Simulation summary

Q: What does vdW-DF-cx give for the (001) surface of Hf2Bi2N in I4/mmm?
A: The surface formation energy is 0.25 J/m².

Q: What does DFT (r2SCAN) give for Hf12N13(0001) in No. 157?
A: The surface formation energy is 2.33 J/m².

Q: What does r2SCAN+rVV10 give for BeSc2Te4(100) in No. 62?
A: The surface formation energy is 0.62 J/m².

Q: What does DFT (r2SCAN) give for WO3(301) in No. 122?
A: The surface formation energy is 0.70 J/m².

Q: What does DFT (r2SCAN) give for PtGe3O8(100) in No. 113?
A: The surface formation energy is 1.42 J/m².

Q: What does DFT (r2SCAN) give for SrLa2Co2ThO8(001) in No. 125?
A: The surface formation energy is 0.92 J/m².

Q: What does DFT (r2SCAN) give for Ca15Ti15Ru2O48(010) in No. 1?
A: The surface formation energy is 1.12 J/m².

Task: estimate the DFT (r2SCAN) result for BaCuSF(112) in No. 129.
Answer: surface formation energy 0.52 J/m²

Q: What does DFT (r2SCAN) give for the (110) surface of CaInN in P4/nmm?
A: The surface formation energy is 0.48 J/m².

Q: What does r2SCAN+D4 give for GaTiTeSeSCl(0001) in No. 164?
A: The surface formation energy is 0.12 J/m².

Q: What does DFT (r2SCAN) give for the (01-14) surface of Ti3Fe2Co4GaGe2 in P3m1?
A: The surface formation energy is 2.10 J/m².

Q: What does r2SCAN+rVV10 give for Ca6Ag2SnTe3(10-1) in No. 12?
A: The surface formation energy is 0.49 J/m².

Q: What does DFT (r2SCAN) give for the (101) surface of Sc2Ta3C5 in C2/m?
A: The surface formation energy is 1.60 J/m².

Q: What does DFT (r2SCAN) give for the (010) surface of ZnInAlSnN4 in Pc?
A: The surface formation energy is 1.74 J/m².

Task: estimate the r2SCAN+rVV10 result for the (110) surface of CsLa27As26 in Pm-3m.
Answer: surface formation energy 0.80 J/m²

Task: estimate the DFT (r2SCAN) result for the (111) surface of C15 ScAl2 in Fd-3m.
Answer: surface formation energy 1.43 J/m²